Simulation summary

Compound & Case & Functional & Remark & Result \\
\hline
wet-chemical oxidation of the Ge-H bond in GeH$_3$-H with an aqueous H$_2$O$_2$ solution & oxidation by a one-step mechanism, 1 mol dm⁻³ etchant, 3 explicit water molecules added & PBE0-D3(BJ)/SMD//B3LYP-D4 & this method missed its lab check & reactant-complex free energy at 25 °C, referenced to the free reactants 25.7 kJ/mol; free energy of activation relative to isolated reactants at 25 °C for germanium–oxygen and hydrogen–oxygen bond formation with germanium–hydrogen and oxygen–oxygen bond cleavage and transfer of 4 H 132.0 kJ/mol; relative free energy of the product complex (PC) at 25 °C, with the sum of the isolated reactants set to zero -341.5 kJ/mol \\
unsupported (110) nanosheet comprising 8 cationic layers of m-ZrO$_2$ (P21/c) & 4 H$_2$O adsorbed on each surface per 39 Å² cell & PBEsol on r2SCAN+rVV10 geometries & not checked against measurements; some molecules are loosely bound and turn easily; sensitive to the arrangement of H & absolute difference in E$_{vac}$ between the top and bottom surfaces 0.00 eV \\